At the r2SCAN+rVV10 level, a C atom (bonded to 3 F and C; one of 2 alike) of intact adsorbed hexafluoroacetylacetone (enol) on hydroxylated monoclinic HfO₂ (-111) facet with 2.3 terminal OH and 2.3 μ-OH groups per nm² (surface coverage 0.76 nm⁻²) (remark: at best metastable, as a reacted form is lower; a bond of the surface opens) shows a smallest bond length d(C–F) of 1.33 Å, a longest C-F bond distance of 1.35 Å, a bonded C–C distance of 1.56 Å and a vertical offset Δz from the highest non-H atom of the pre-adsorption surface of 1.5 Å.